Computed values

Task: estimate the PBEsol result for a kink in the A step (close-packed, with a square microfacet) on the (111) surface of Co (space group #225) (stepped and kinked (9 7 13) surface, not reconstructed, inter-kink distance = 6.1 Å, terrace width = 8.2 Å, at the Co site coordinated by 6 atoms within 2.94 Å).
Answer: outward displacement from the bulk site (normal to the vicinal surface) -0.13 Å, mean change in its bond lengths from the bulk -2.9 %, centre of its occupied d states (relative to the Fermi level) -2.03 eV and atomic magnetic moment 1.88 μB